[HSE] MgTeO4 in P21/c: theoretical band gap = 3.44 eV